First-principles data

We ran r²SCAN-D4//PBE0-D3(BJ) on the gas-phase reaction Ru(guan)3 → Ru(guan)2 + guan (guan: N,N'-diisopropyl-2-dimethylamidoguanidinato) (remark: not checked against measurements) and found that its ΔH_diss(298 K) of the bond is 248.2 kJ mol⁻¹.
When the gas-phase reaction Pb(NMe2)4 → Pb(NMe2)3 + NMe2 is calculated with ωB97M-V//PBE0-D3(BJ) (remark: not checked against measurements), the ΔH_diss(298 K) of the bond is 103.7 kJ mol⁻¹, the Gibbs free energy of reaction at 298 K and 1 bar is 42 kJ mol⁻¹, the Gibbs free energy of reaction at 500 K and 1 bar is -3 kJ mol⁻¹ and the Gibbs free energy of reaction at 700 K and 1 bar is -48 kJ mol⁻¹.
When the gas-phase reaction TaCl4Br → TaCl3Br + Cl is calculated with ωB97M-V//PBE0-D3(BJ), the ΔH_diss(298 K) of the bond is 338.5 kJ mol⁻¹, the Gibbs free energy of reaction at 298 K and 1 bar is 294 kJ mol⁻¹, the Gibbs free energy of reaction at 500 K and 1 bar is 264 kJ mol⁻¹ and the Gibbs free energy of reaction at 700 K and 1 bar is 234 kJ mol⁻¹.
When the gas-phase reaction LaCp2(nPr) → LaCp2 + nPr is calculated with r²SCAN-D4//PBE0-D3(BJ) (remark: not checked against measurements), the ΔH_diss(298 K) of the bond is 236.1 kJ mol⁻¹.